Simulation summary

compound	system	method	remark	result
amorphous oxide of In and Ga in the atomic ratio 3:1	O atom (bonded to 2 In and 1 Ga at 1.85 to 2.07 Å), defect-free, melt-quenched sample 8	LAK on r2SCAN geometries	such values missed their lab check; a learned potential made the glass	¹⁷O quadrupole coupling constant (C_Q) 3.72 MHz
amorphous InGaZnO4	O atom (neighbours Ga at 1.85 Å (which has 3 O), Zn at 1.87 Å (4 O), In at 2.05 Å (5 O); 3.52 Å from the defect) at an O vacancy holding one H (charge -1; as H on metal; the missing O was bonded to 1 In, 2 Ga and 1 Zn; nearest metals Zn at 1.9 Å, Ga at 1.9 Å, In at 2.5 Å, Ga at 2.9 Å and Ga at 3.1 Å)	HSE06 on r2SCAN geometries	such values missed their lab check; a learned potential made the glass; it may ionize in a larger cell; metals trap two of the electrons, and in HSE06 such forms are almost never as stable as charge +1; includes a lasting rearrangement of the glass; the sign means little, as η is near 1	¹⁷O quadrupole coupling constant (C_Q) 4.77 MHz; η (EFG) 0.90
amorphous In-Ga-Zn-O (In:Ga:Zn = 2:1:3)	O atom (neighbours Ga at 1.90 Å (which has 4 O), Zn at 1.91 Å (4 O), In at 2.08 Å (5 O); 3.68 Å from the defect) at interstitial H (charge -1; as H on metal; nearest metals Zn at 1.7 Å, Ga at 1.8 Å, In at 2.6 Å, Ga at 3.0 Å and Zn at 3.0 Å)	r²SCAN	such values missed their lab check; a learned potential made the glass; usually not the lowest form at this charge	¹⁷O quadrupole coupling constant (C_Q) 4.34 MHz; η (EFG) 0.10
amorphous In-Ga-Zn-O (In:Ga:Zn = 1:4:1)	O atom (bonded to 3 Ga; 3.08 Å from the defect) at an O vacancy (charge 0; the missing O was bonded to 3 Ga; nearest metals Ga at 1.5 Å, Ga at 1.7 Å, Ga at 2.5 Å, Ga at 3.3 Å and Ga at 3.5 Å)	r²SCAN	such values missed their lab check; a learned potential made the glass	¹⁷O quadrupole coupling constant (C_Q) 4.20 MHz; η (EFG) 0.56
amorphous Ga-Zn oxide (Ga:Zn = 1:1)	O atom (bonded to 3 Ga at 1.85 to 1.92 Å), defect-free, quenched sample 6	r2SCAN with semicore states	such values missed their lab check; a learned potential made the glass	¹⁷O quadrupole coupling constant (C_Q) 5.74 MHz
amorphous oxide of In and Ga in the atomic ratio 1:1	O atom (bonded to 1 In and 3 Ga; 2.87 Å from the defect) at an O vacancy (charge 0; the missing O was bonded to 2 In and 2 Ga; nearest metals In at 2.0 Å, Ga at 2.0 Å, Ga at 2.4 Å, In at 2.9 Å and In at 3.4 Å)	LAK on r2SCAN geometries	such values missed their lab check; a learned potential made the glass	¹⁷O quadrupole coupling constant (C_Q) 2.21 MHz
amorphous oxide of In and Ga in the atomic ratio 2:1	O atom (bonded to 4 In; 2.65 Å from the defect) at an O vacancy with one H 4.3 Å away (charge -1; as H on metal; the missing O was bonded to 2 In and 1 Ga; the metals nearest to the vacant site are In at 1.8 Å, In at 2.0 Å, In at 2.2 Å, In at 2.3 Å and In at 3.8 Å)	LAK on r2SCAN geometries	such values missed their lab check; a learned potential made the glass; it may ionize in a larger cell; metals trap two of the electrons, and in HSE06 such forms are almost never as stable as charge +1	¹⁷O quadrupole coupling constant (C_Q) -2.59 MHz
amorphous In-Ga-Zn oxide (In:Ga:Zn = 1:3:6)	O atom (bonded to 1 Ga and 2 Zn; 3.49 Å from the defect) at an O vacancy holding two H (charge 0; as two H on metals; the missing O was bonded to 1 Ga and 3 Zn; nearest metals Ga at 1.6 Å, Zn at 2.1 Å, Zn at 2.2 Å, Zn at 2.7 Å and Zn at 3.4 Å)	r²SCAN	such values missed their lab check; a learned potential made the glass; the sign means little, as η is near 1	¹⁷O quadrupole coupling constant (C_Q) -5.07 MHz; η (EFG) 0.98
Ga2O3 in the amorphous state	O atom (bonded to 3 Ga; 2.43 Å from the defect) at an O vacancy with one H 2.6 Å away (charge -1; as H on metal; the missing O was bonded to 4 Ga; the metals nearest to the vacant site are Ga at 1.5 Å, Ga at 1.8 Å, Ga at 2.3 Å, Ga at 2.3 Å and Ga at 3.3 Å)	LAK on r2SCAN geometries	such values missed their lab check; a learned potential made the glass; metals trap two of the electrons	¹⁷O quadrupole coupling constant (C_Q) 4.19 MHz
amorphous In-Zn oxide (In:Zn = 1:1)	O atom (bonded to 2 In and 2 Zn; 3.26 Å from the defect) at interstitial H (charge -1; as H on metal; nearest metals Zn at 1.6 Å, In at 2.0 Å, Zn at 2.4 Å, Zn at 2.7 Å and Zn at 3.1 Å)	r²SCAN	such values missed their lab check; a learned potential made the glass; usually not the lowest form at this charge; includes a lasting rearrangement of the glass	¹⁷O quadrupole coupling constant (C_Q) 2.10 MHz; η (EFG) 0.24
amorphous In-Ga-Zn-O (In:Ga:Zn = 10:1:1)	O atom (bonded to 2 In, 1 Ga and 1 Zn at 1.84 to 2.27 Å), defect-free, melt-quenched sample 5	LAK on r2SCAN geometries	such values missed their lab check; a learned potential made the glass	¹⁷O quadrupole coupling constant (C_Q) -3.38 MHz
amorphous oxide of In and Ga in the atomic ratio 1:2	O atom (bonded to 3 Ga at 1.79 to 1.93 Å), defect-free, melt-quenched sample 4	r2SCAN with semicore states	such values missed their lab check; a learned potential made the glass; the sign means little, as η is near 1	¹⁷O quadrupole coupling constant (C_Q) 4.58 MHz